Simulation summary

a-InGaO (In:Ga = 1:2), O atom (bonded to 3 Ga; 2.86 Å from the defect) at an O vacancy holding one H (charge -1; as H on metal; the missing O was bonded to 3 Ga; nearest metals Ga at 1.9 Å, Ga at 2.2 Å, Ga at 2.5 Å, Ga at 2.5 Å and Ga at 2.9 Å); LAK on r2SCAN geometries (remark: such values missed their lab check; a learned potential made the glass; metals trap two of the electrons, and in HSE06 such forms are almost never as stable as charge +1; includes a lasting rearrangement of the glass); oxygen-17 quadrupolar coupling C_Q 6.20 MHz
a-InZnO (In:Zn = 5:1), O atom (bonded to 4 In; 2.85 Å from the defect) at an O vacancy holding one H (charge +1; as H on metal; the missing O was bonded to 3 In; nearest metals In at 2.1 Å, In at 2.3 Å, In at 2.4 Å, Zn at 3.1 Å and In at 3.8 Å); DFT-r2SCAN (remark: such values missed their lab check; a learned potential made the glass); oxygen-17 quadrupolar coupling C_Q 2.66 MHz; EFG asymmetry parameter η 0.24
amorphous In-Ga oxide (In:Ga = 1:1), O atom (bonded to 3 In and 1 Ga; 3.23 Å from the defect) at an O vacancy holding one H (charge +1; as H on metal; the missing O was bonded to 2 In and 2 Ga; nearest metals Ga at 1.6 Å, In at 2.2 Å, In at 2.3 Å, Ga at 2.6 Å and Ga at 3.6 Å); HSE06 on r2SCAN geometries (remark: such values missed their lab check; a learned potential made the glass); oxygen-17 quadrupolar coupling C_Q -2.69 MHz
amorphous Ga-Zn oxide (Ga:Zn = 1:1), O atom (bonded to 1 Ga and 2 Zn; 3.53 Å from the defect) at an O vacancy (charge 0; the missing O was bonded to 2 Ga and 2 Zn; nearest metals Ga at 1.2 Å, Ga at 1.6 Å, Zn at 2.4 Å, Zn at 2.4 Å and Zn at 3.4 Å); LAK on r2SCAN geometries (remark: such values missed their lab check; a learned potential made the glass); oxygen-17 quadrupolar coupling C_Q 4.67 MHz
amorphous 2:3:1 indium-gallium-zinc oxide, O atom (neighbours Ga at 1.93 Å (which has 5 O), Zn at 1.98 Å (4 O), In at 2.14 Å (6 O); 3.54 Å from the defect) at an O vacancy with one H 2.0 Å away (charge -1; as H on metal; the missing O was bonded to 1 In and 2 Ga; the metals nearest to the vacant site are In at 1.5 Å, Ga at 2.0 Å, Ga at 2.6 Å, Zn at 3.3 Å and Ga at 3.4 Å); DFT-r2SCAN (remark: such values missed their lab check; a learned potential made the glass; it may ionize in a larger cell; metals trap two of the electrons, and in HSE06 such forms are almost never as stable as charge +1); oxygen-17 quadrupolar coupling C_Q -3.33 MHz; EFG asymmetry parameter η 0.38
a-GaZnO (Ga:Zn = 5:1), O atom (bonded to 3 Ga; 2.89 Å from the defect) at interstitial H (charge +1; as a hydroxyl; nearest metals Ga at 2.4 Å, Ga at 2.4 Å, Ga at 2.8 Å, Zn at 2.9 Å and Ga at 3.0 Å); DFT-r2SCAN (remark: such values missed their lab check; a learned potential made the glass); oxygen-17 quadrupolar coupling C_Q 6.14 MHz; EFG asymmetry parameter η 0.22
amorphous 10:1:1 indium-gallium-zinc oxide, O atom (bonded to 3 In and 1 Zn; 3.73 Å from the defect) at interstitial H (charge +1; as a hydroxyl; nearest metals In at 2.6 Å, In at 2.6 Å, Zn at 2.7 Å, In at 2.8 Å and In at 3.3 Å); DFT-r2SCAN (remark: such values missed their lab check; a learned potential made the glass); oxygen-17 quadrupolar coupling C_Q 2.24 MHz; EFG asymmetry parameter η 0.83
a-In2O3, O atom (bonded to 4 In at 2.09 to 2.41 Å), quenched structure 5, no defects; r2SCAN with semicore states (remark: such values missed their lab check; a learned potential made the glass); oxygen-17 quadrupolar coupling C_Q -3.02 MHz
a-InZnO (In:Zn = 2:1), O atom (bonded to 1 In and 3 Zn; 3.43 Å from the defect) at an O vacancy (charge +2; the missing O was bonded to 4 In; nearest metals In at 2.4 Å, In at 2.5 Å, In at 2.5 Å, In at 2.7 Å and Zn at 3.5 Å); LAK on r2SCAN geometries (remark: such values missed their lab check; a learned potential made the glass; the sign means little, as η is near 1); oxygen-17 quadrupolar coupling C_Q 1.36 MHz
amorphous 2:1:3 indium-gallium-zinc oxide, O atom (bonded to 1 Ga and 2 Zn; to 1 In, 1 Ga and 2 Zn without the defect; 3.04 Å from the defect) at two interstitial H from a split H2 (charge 0; as one H on metal and a hydroxyl; the metals nearest to either H are Zn at 1.7 Å, Zn at 1.8 Å, Zn at 2.2 Å, In at 2.6 Å and In at 2.8 Å); LAK on r2SCAN geometries (remark: such values missed their lab check; a learned potential made the glass); oxygen-17 quadrupolar coupling C_Q 1.89 MHz
a-InZnO (In:Zn = 1:2), O atom (bonded to 2 In and 2 Zn; 3.23 Å from the defect) at an O vacancy holding two H (charge 0; as two H on metals; the missing O was bonded to 2 In and 2 Zn; nearest metals In at 2.1 Å, Zn at 2.2 Å, Zn at 2.4 Å, In at 2.8 Å and Zn at 3.0 Å); LAK on r2SCAN geometries (remark: such values missed their lab check; a learned potential made the glass; includes a lasting rearrangement of the glass); oxygen-17 quadrupolar coupling C_Q 1.92 MHz
amorphous In-Ga oxide (In:Ga = 1:5), O atom (bonded to 3 Ga; 3.16 Å from the defect) at an O vacancy holding one H (charge +1; as H on metal; the missing O was bonded to 4 Ga; nearest metals Ga at 1.9 Å, Ga at 2.2 Å, Ga at 2.3 Å, Ga at 2.5 Å and Ga at 3.3 Å); DFT-r2SCAN (remark: such values missed their lab check; a learned potential made the glass); oxygen-17 quadrupolar coupling C_Q 4.32 MHz; EFG asymmetry parameter η 0.53
a-InGaO (In:Ga = 2:1), O atom (bonded to 3 In and 1 Ga; 3.20 Å from the defect) at an O vacancy with one H 4.4 Å away (charge +1; as H on metal; the missing O was bonded to 1 In and 2 Ga; the metals nearest to the vacant site are Ga at 2.1 Å, Ga at 2.5 Å, In at 2.7 Å, In at 3.1 Å and Ga at 3.2 Å); HSE06 on r2SCAN geometries (remark: such values missed their lab check; a learned potential made the glass); oxygen-17 quadrupolar coupling C_Q -3.05 MHz
amorphous 2:1:2 indium-gallium-zinc oxide, O atom (bonded to 2 In and 2 Zn; 3.12 Å from the defect) at interstitial H (charge -1; as a hydroxyl; nearest metals Zn at 2.4 Å, Zn at 2.5 Å, In at 2.7 Å, In at 2.9 Å and In at 3.0 Å); DFT-r2SCAN (remark: such values missed their lab check; a learned potential made the glass; it may ionize in a larger cell; metals trap two of the electrons, and in HSE06 such forms are almost never as stable as charge +1; includes a lasting rearrangement of the glass); oxygen-17 quadrupolar coupling C_Q -1.62 MHz; EFG asymmetry parameter η 0.76
amorphous 3:2:1 indium-gallium-zinc oxide, O atom (bonded to 3 In and 1 Ga; 3.45 Å from the defect) at interstitial H (charge +1; as a hydroxyl; nearest metals Ga at 2.4 Å, In at 2.6 Å, Ga at 2.7 Å, Ga at 2.7 Å and In at 3.2 Å); DFT-r2SCAN (remark: such values missed their lab check; a learned potential made the glass); oxygen-17 quadrupolar coupling C_Q 2.81 MHz; EFG asymmetry parameter η 0.69
amorphous In-Ga-Zn oxide (In:Ga:Zn = 1:4:1), O atom (bonded to 2 Ga and 1 Zn; 2.73 Å from the defect) at an O vacancy holding two H (charge 0; as two H on metals; the missing O was bonded to 3 Ga; nearest metals Ga at 2.1 Å, Ga at 2.3 Å, Ga at 2.9 Å, Zn at 3.0 Å and Ga at 3.2 Å); LAK on r2SCAN geometries (remark: such values missed their lab check; a learned potential made the glass; includes a lasting rearrangement of the glass); oxygen-17 quadrupolar coupling C_Q 3.79 MHz
a-Ga2O3, O atom (bonded to 3 Ga; to 4 Ga without the defect; 3.93 Å from the defect) at interstitial H (charge -1; as a hydroxyl; nearest metals Ga at 2.4 Å, Ga at 2.5 Å, Ga at 2.7 Å, Ga at 3.3 Å and Ga at 3.3 Å); LAK on r2SCAN geometries (remark: such values missed their lab check; a learned potential made the glass; metals trap two of the electrons; includes a lasting rearrangement of the glass); oxygen-17 quadrupolar coupling C_Q 3.72 MHz
amorphous 1:3:6 indium-gallium-zinc oxide, O atom (bonded to 2 In and 1 Zn; 1.66 Å from the defect) at interstitial H (charge +1; as a hydroxyl; nearest metals Zn at 2.3 Å, Zn at 2.4 Å, Zn at 2.8 Å, Zn at 2.9 Å and In at 2.9 Å); HSE06 on r2SCAN geometries (remark: such values missed their lab check; a learned potential made the glass); oxygen-17 quadrupolar coupling C_Q 3.13 MHz
amorphous 5:1:6 indium-gallium-zinc oxide, O atom (bonded to 2 In and 2 Zn; 3.33 Å from the defect) at an O vacancy (charge 0; the missing O was bonded to 4 Zn; nearest metals Zn at 1.6 Å, Zn at 1.6 Å, Zn at 1.7 Å, Zn at 2.1 Å and Ga at 3.5 Å); LAK on r2SCAN geometries (remark: such values missed their lab check; a learned potential made the glass); oxygen-17 quadrupolar coupling C_Q -1.81 MHz
amorphous In-Ga-Zn oxide (In:Ga:Zn = 1:2:1), O atom (bonded to 1 In and 2 Ga at 1.85 to 2.10 Å), defect-free, quenched sample 6; LAK on r2SCAN geometries (remark: such values missed their lab check; a learned potential made the glass); oxygen-17 quadrupolar coupling C_Q 6.58 MHz
amorphous In-Ga oxide (In:Ga = 3:1), O atom (bonded to 2 In; to 3 In without the defect; 1.59 Å from the defect) at interstitial H (charge -1; as a hydroxyl; nearest metals In at 2.6 Å, In at 2.6 Å, In at 2.9 Å, In at 3.2 Å and In at 3.5 Å); HSE06 on r2SCAN geometries (remark: such values missed their lab check; a learned potential made the glass; metals trap two of the electrons, and in HSE06 such forms are almost never as stable as charge +1; the sign means little, as η is near 1); oxygen-17 quadrupolar coupling C_Q 3.65 MHz
amorphous Ga-Zn oxide (Ga:Zn = 1:5), O atom (bonded to 4 Zn; 2.71 Å from the defect) at an O vacancy holding one H (charge -1; as H on metal; the missing O was bonded to 1 Ga and 2 Zn; nearest metals Ga at 1.5 Å, Zn at 1.5 Å, Zn at 1.9 Å, Zn at 3.1 Å and Zn at 3.2 Å); LAK on r2SCAN geometries (remark: such values missed their lab check; a learned potential made the glass; it may ionize in a larger cell; metals trap two of the electrons, and in HSE06 such forms are almost never as stable as charge +1); oxygen-17 quadrupolar coupling C_Q -1.55 MHz
InGaZnO4 quenched into the amorphous state at 3 K ps⁻¹, O atom (bonded to 2 In and 2 Ga; to 2 In and 1 Ga without the defect; 3.20 Å from the defect) at an O vacancy (charge 0; the missing O was bonded to 2 In and 2 Zn; nearest metals In at 1.9 Å, In at 1.9 Å, Zn at 2.2 Å, Zn at 2.3 Å and Ga at 3.4 Å); LAK on r2SCAN geometries (remark: such values missed their lab check; a learned potential made the glass; the sign means little, as η is near 1); oxygen-17 quadrupolar coupling C_Q -2.92 MHz